Simulation summary

orthorhombic ordered TiSn0.5Ge0.5O4 (Immm, orthorhombic) / MACE-MPA-0 (machine-learned potential) / volume per atom: 10.9 Å³ per atom
tetragonal Pb3SeTe2 (I4/mmm, tetragonal) / AM05 / computed band-gap energy: 0.41 eV
trigonal ZrMoS3Te (P3m1, trigonal), Ta-for-Zr substitution, substituted fraction x = 1/4 / PBE+D3(BJ) / substitution energy E_sub: 0.96 eV
tetragonal Rb3PtO2 (P4_2/mnm, tetragonal) / SevenNet-0+D3(BJ) (machine-learned potential) / volume per atom: 24.8 Å³ per atom
Na8Ti3SnO12 (C2) / PW91 (remark: doubtful: it includes the strain energy of another functional's geometry) / energy of mixing ΔE_mix (reference states: Na2TiO3 and Na2SnO3, both in space group C2/c): 14.29 meV per atom
FeCoNi2 (P4mm) / PET-OMat-S (machine-learned potential) / stiffness matrix element C44: 97.73 GPa / ν (Hill average): 0.318 / longitudinal acoustic velocity (polycrystalline average): 5.588 km s⁻¹ / aggregate shear-wave velocity VS: 2.886 km s⁻¹ / Debye temperature ΘD from the average sound velocity: 432.3 K
BiSc3Se2TeS3, sheet / PBE+SOC (remark: doubtful: it includes the strain energy of another functional's geometry) / formation energy per atom: -1.31 eV atom⁻¹
tetragonal aluminum arsenate (I-4, tetragonal), neutral O monovacancy, 30-atom host supercell / optB88-vdW / computed maximum bandgap in the neighbourhood of the Fermi energy: 3.863 eV / computed energy of the lowest unoccupied state relative to the highest occupied state: 3.863 eV
In4GaAs5 (Imm2), (100) surface, 4.3 Å film / PBE / mean NN distance: 2.555 Å / film thickness (nucleus to nucleus): 2.843 Å / minimum nearest-neighbour distance: 2.433 Å
wurtzite ZnSe (P63mc), (10-10) surface, 13.8 Å film / PBEsol / mean NN distance: 2.404 Å / film thickness (nucleus to nucleus): 11.91 Å / minimum nearest-neighbour distance: 2.325 Å
orthorhombic MgSiN2 (Pna21) / PBE / volume per atom: 10.9 Å³ per atom
monoclinic Mg4CdZnO6 (P2/m, monoclinic), neutral Mg monovacancy (site 2 of 2), 24-atom host supercell / r2SCAN+rVV10 / total magnetic moment per cell: 2 μB / maximum site-projected spin moment: 0.403 μB
orthorhombic GeSc2Se2Te2 (100) surface (Imm2, orthorhombic), film thickness 5.6 Å / PBE (remark: doubtful: it includes the strain energy of another functional's geometry) / surface energy per unit area: 0.08 J/m²
tetragonal CePt2Si2 (100) surface (P4/nmm, tetragonal), film thickness 6.3 Å / PBEsol / workfunction: 4.16 eV
gadolinium oxide, (0001)-oriented slab, around 12 Å in thickness / PBEsol / electron affinity (EA): 2.86 eV
orthorhombic Na2LiN3O6 (010) surface (Imm2, orthorhombic), film thickness 10.3 Å / PBEsol / electron affinity (EA): 2.83 eV
monoclinic TiSi2O6 (C2, monoclinic), neutral O monovacancy (site 3 of 3), 36-atom host supercell / PBE / mean outward displacement of first-shell atoms from the defect site: -0.284 Å / maximum atomic displacement in the host lattice: 0.374 Å
hcp Y (P63/mmc), (11-20) surface, 3.6 Å film / LDA / electronic density of states near the Fermi level (within about 0.2 eV): 3.329 states/eV per atom
rhombohedral Si5CGe4 (11-20) surface (R3m, rhombohedral), film thickness 3.8 Å / PBEsol / ionisation energy: 5.07 eV
monoclinic Ca4CTeI2 (C2/m, monoclinic) / SevenNet-l3i5 (machine-learned potential) / volume per atom: 30.4 Å³ per atom
rhombohedral ordered Ta0.5Nb0.5C (R-3m, rhombohedral) / WC / electronic density of states near the Fermi level (within about 0.4 eV): 0.337 states/eV per atom
orthorhombic Ti2HfCN2 (010) surface (Immm, orthorhombic), film thickness 8.8 Å / r2SCAN+rVV10 (remark: doubtful: it includes the strain energy of another functional's geometry) / surface energy per unit area: 1.82 J/m²
δ1-molybdenum mononitride / PBE / total DOS at the Fermi energy: 0.550 states/eV per atom / average Fermi velocity: 6.286 10⁵ m/s
WMo (Imma), (010) surface, 6.7 Å film / PBEsol / mean NN distance: 2.666 Å / film thickness (nucleus to nucleus): 4.315 Å / minimum nearest-neighbour distance: 2.662 Å
orthorhombic TaNb5P6 (Imm2, orthorhombic) / PET-MAD-S 1.6 (machine-learned potential) / shear modulus (VRH average): 99.20 GPa / Hill Young's modulus EH: 249.1 GPa / ν (Hill average): 0.255 / longitudinal acoustic velocity (polycrystalline average): 6.468 km s⁻¹ / aggregate shear-wave velocity VS: 3.708 km s⁻¹ / Debye temperature ΘD from the average sound velocity: 487.2 K
aluminum antimonide / PBE0@PBE / computed band-gap energy: 2.43 eV; vs measured: band gap 1.63 eV (300 K)
hexagonal TaV3Nb2N6 (P-6, hexagonal) / PET-OMat-S (machine-learned potential) / bulk elastic modulus: 294 GPa
CdZnTe2 (P3m1) / PBE / a: 4.510 Å / lattice parameter c: 14.92 Å / density ρ: 5.473 g/cm^3 / mean NN distance: 2.742 Å / minimum nearest-neighbour distance: 2.680 Å
orthorhombic Ge2NI (Pmn2_1, orthorhombic), isolated sheet, layer count 1 / rev-vdW-DF2 / formation energy per atom: 0.14 eV atom⁻¹
trigonal LaAl2Ge2 (P-3m1, trigonal), Sb-for-Ge substitution, substituted fraction x = 1/12 / PBE / a: 4.389 Å / lattice parameter c: 6.980 Å / ⟨dNN⟩ (dopant site, 4-fold coordination): 2.767 Å / volume change per atom: 1.925 %
hexagonal ZrWC2 (11-20) surface (P-6m2, hexagonal), film thickness 7.7 Å / PBEsol / mean NN distance: 2.124 Å / film thickness (nucleus to nucleus): 6.403 Å / minimum nearest-neighbour distance: 2.021 Å
Pb2ZrHfO6 (P4mm) / RPBE / computed band-gap energy: 2.30 eV